With LDA, we obtain for a freestanding sheet of PbHfNP (+3% in-plane biaxial strain) an electronic density of states near the Fermi level (within about 0.2 eV) of 0.184 states/eV per atom.
Calculations on ScHfCu2 [P4/mmm] (-0.5% uniaxial strain along [100]) with PBEsol yield an electronic density of states near the Fermi level (within about 0.2 eV) of 1.117 states/eV per atom, a strain energy Es of 0.037 meV atom⁻¹ and a tension-positive uniaxial stress of -0.202 GPa.
Calculations on BaPd2P2 [I4/mmm] (started as I4/mmm) with rev-vdW-DF2 yield an electronic density of states near the Fermi level (within about 0.2 eV) of 0.412 states/eV per atom, a shear modulus (VRH average) of 44.04 GPa, a Hill-averaged Young's modulus of 113.7 GPa, an energy per atom referenced to the P4/mmm structure of 35.61 meV atom⁻¹, a νH of 0.290 and a polycrystalline P-wave velocity of 4.590 km/s.
Calculations on NbWCN [Pmma] (-4.5% biaxial strain in the (001) plane) with r2SCAN yield an electronic density of states near the Fermi level (within about 0.2 eV) of 0.196 states/eV per atom, a strain energy Es of 107.3 meV atom⁻¹ and a mean in-plane stress σ∥ (positive = tensile) of -38.19 GPa.